DFT results

1. uncoated AlN(101̄0) substrate, ordered monolayer of the carboxylic acid C7H5F9O2 (R-COOH → RCOO* + H*, R = 1H,1H,2H,2H-perfluorohexyl, H* on a surface anion), areal density 2.59 nm⁻², 2-molecule supercell: rev-vdW-DF2 (remark: not checked against measurements) reaction energy per molecule (from the uncoated surface and the gas, negative if favourable) -4.98 eV, reaction energy per area (from the uncoated surface and the gas, negative if favourable) -12.9 eV/nm²